H diffusion along the Σ11 (113)[1-10] symmetric tilt grain boundary in fcc Rh
functional: PBEsol
remark: the same calculation in r2SCAN missed its lab check
interstitial H migration energy along [1-10]: 0.41 eV
interstitial H migration energy along [33-2]: 0.52 eV